Computed values

We ran PBEsol on TiIrRhIn in I-4m2 (remark: without LO-TO splitting) and found that its ω_max(Γ) is 242 1/cm.
When Sc₄AuCu₂Ga intermetallic in R3̄m is calculated with PBEsol (remark: without LO-TO splitting), the ω_max(Γ) is 232 1/cm.
When TaPt₆Sn intermetallic in P4/mmm is calculated with PBEsol (remark: without LO-TO splitting), the ω_max(Γ) is 177 1/cm.
When the magnesium lead zinc selenide Mg₂Pb₂ZnSe₅ in Imm2 is calculated with PBEsol (remark: without LO-TO splitting), the ω_max(Γ) is 301 1/cm.